Computed values

V3PbC [No. 63] by DFT (r2SCAN) => volume 14.3 Å³ per atom